Simulation summary

PET-OMat-S (machine-learned potential) run on ordered Mg₀.₂Cd₀.₂Zn₀.₆S (112̄0) in R3m, d_slab = 5.8 Å finished: specific surface energy = 0.41 J/m²
DFT-PBE run on NiAs-type titanium monoarsenide (112̄0), d_slab = 9.0 Å (remark: doubtful: it includes the strain energy of another functional's geometry) finished: specific surface energy = 1.39 J/m²
PET-MAD-S 1.6 (machine-learned potential) run on WMoC in P21/c, (001) surface, 12.2 Å film finished: specific surface energy = 3.30 J/m²
DFT-PBE run on ordered GeS₀.₅Se₀.₂₅Te₀.₂₅ (010) in Cm, d_slab = 5.9 Å (remark: doubtful: it includes the strain energy of another functional's geometry) finished: specific surface energy = 0.31 J/m²
PET-OMAD-S (machine-learned potential) run on Au₂La (101̄1) in P6/mmm, d_slab = 13.5 Å finished: specific surface energy = 0.72 J/m²
DFT-r2SCAN run on CuPt-ordered InGaP2 in R3m, (11-20) surface, 6.0 Å film finished: specific surface energy = 0.80 J/m²
DFT-PBEsol run on ε-iron monosilicide (001) in P2₁3, d_slab = 11.1 Å (remark: doubtful) finished: specific surface energy = 2.58 J/m²
DFT-PBEsol run on ReCoB in Pnma, (100) surface, 5.6 Å film finished: specific surface energy = 3.77 J/m²
DFT-PBE run on ZrGeTe (100) in P4/nmm, d_slab = 9.6 Å finished: specific surface energy = 1.14 J/m²
DFT-PBEsol run on monoclinic nickel diphosphide (001) in C2/c, d_slab = 12.1 Å finished: specific surface energy = 1.83 J/m²
DFT-PBE run on ZrSiTe (zirconium silicon telluride) in P4/nmm, (100) slab, d_slab = 9.3 Å (remark: doubtful: it includes the strain energy of another functional's geometry) finished: specific surface energy = 1.35 J/m²
DFT (LDA) run on FePtNi2 in Pmmm, (110) surface, 4.2 Å film (remark: doubtful: it includes the strain energy of another functional's geometry) finished: specific surface energy = 2.51 J/m²
PET-OMat-S (machine-learned potential) run on ordered Ga₀.₄Al₀.₆As (112̄0) in Cm, d_slab = 4.0 Å finished: specific surface energy = 0.53 J/m²
DFT-r2SCAN run on fcc iridium (001), d_slab = 3.8 Å finished: specific surface energy = 3.13 J/m²
DFT (LDA) run on NiTeSe (112̄0) in P3m1, d_slab = 9.2 Å (remark: doubtful: it includes the strain energy of another functional's geometry) finished: specific surface energy = 0.97 J/m²
DFT (LDA) run on PdPtTe₄ (001) in P2₁/c, d_slab = 13.3 Å (remark: doubtful: it includes the strain energy of another functional's geometry) finished: specific surface energy = 0.52 J/m²
DFT-PBEsol run on ordered Ga₀.₅Al₀.₅N (112̄0) in P3m1, d_slab = 7.9 Å finished: specific surface energy = 2.14 J/m²
EAM (force field) run on Ni₄Pd₂Fe (100) in C2/m, d_slab = 12.7 Å finished: specific surface energy = 1.84 J/m²
DFT-PBE run on TaAl in P-6m2, (11-20) surface, 4.4 Å film finished: specific surface energy = 1.93 J/m²
DFT-PBE run on TiTa₃ (010) in Cmmm, d_slab = 9.3 Å finished: specific surface energy = 2.21 J/m²
PBE+D3 run on orthorhombic lanthanum gallium oxide (001), d_slab = 11.0 Å (remark: doubtful: it includes the strain energy of another functional's geometry) finished: specific surface energy = 1.43 J/m²
rev-vdW-DF2 run on KYF₄ (potassium yttrium tetrafluoride) in R3̄m, (112̄0) slab, d_slab = 7.9 Å (remark: doubtful: it includes the strain energy of another functional's geometry) finished: specific surface energy = 0.49 J/m²
DFT-PBEsol run on GaNiRuTi (110) in P4mm, d_slab = 6.5 Å finished: specific surface energy = 1.88 J/m²
PET-MAD-S 1.6 (machine-learned potential) run on ZnSiN2 in R3m, (11-20) surface, 4.6 Å film finished: specific surface energy = 1.52 J/m²